1. Sr2AgF6 (P-1): DFT-r2SCAN elastic modulus c44 24.2 GPa, elastic modulus c55 31.5 GPa, elastic modulus c66 29.5 GPa, elastic modulus c14 -4.7 GPa, elastic modulus c15 1.8 GPa, elastic modulus c16 2.5 GPa
2. Hg2CdSeS2 (Cmc21): r2SCAN+rVV10 elastic modulus c44 11.7 GPa, elastic modulus c55 11.7 GPa, elastic modulus c66 12.6 GPa
3. InTeCl (P21/c): r2SCAN+rVV10 elastic modulus c46 -1.8 GPa
4. TaBr2F2 (Immm): r2SCAN+rVV10 elastic modulus c44 12.1 GPa, elastic modulus c55 10.2 GPa, elastic modulus c66 10.4 GPa
5. Sc20Si12C (P2/m): DFT-r2SCAN elastic modulus c11 151 GPa, elastic modulus c12 37.3 GPa, elastic modulus c13 36.8 GPa, elastic modulus c22 224 GPa, elastic modulus c23 53.7 GPa, elastic modulus c33 225 GPa
6. AlSbTe3 (P21/m): r2SCAN+rVV10 (remark: elastically unstable) elastic modulus c46 -0.8 GPa
7. BaCaMgP2 (Cmc21): r2SCAN+rVV10 elastic modulus c11 108 GPa, elastic modulus c12 40.2 GPa, elastic modulus c13 25.1 GPa, elastic modulus c22 95.3 GPa, elastic modulus c23 29.7 GPa, elastic modulus c33 65.0 GPa
8. BaY2Ge3O10 (P21/m): DFT-r2SCAN elastic modulus c44 27.0 GPa, elastic modulus c55 44.6 GPa, elastic modulus c66 44.5 GPa, elastic modulus c15 -14.5 GPa, elastic modulus c25 7.4 GPa, elastic modulus c35 -22.6 GPa